Computed values

PBE gives a (010) slab of orthorhombic V3Ga (vanadium-gallium) (space group Cmmm) (8.3 Å slab) a surface energy of 1.69 J/m². PBEsol gives a (10-10)-oriented anti-NiAs-type rhodium monoboride surface (5.8 Å slab) a surface energy of 2.70 J/m². r²SCAN gives a (11-20)-oriented rhombohedral ZnHgSeTe surface (space group R3m) (6.5 Å slab) a surface energy of 0.27 J/m². r2SCAN+D3(BJ) predicts that a (11-20)-oriented rhombohedral InScN2 surface (space group R-3m) (8.2 Å slab) has a surface energy of 2.65 J/m².